First-principles data

Q: What does GGA-PBEsol give for the (0001) surface plane of ScSn3 [P63/mmc] (film 8.4 angstroms in thickness) (remark: doubtful)?
A: The average DOS within approximately ±0.2 eV of the Fermi level is 0.716 states/eV per atom.